First-principles data

kesterite Ag<sub>2</sub>ZnSiS<sub>4</sub>, ion: Ag, by: vacancy, directions: 1 by a learned potential (on structures that it relaxed and DFT didn't) → diffusion barrier of silver vacancies along the easiest route, computed with a machine-learning force field (MLFF) 0.39 eV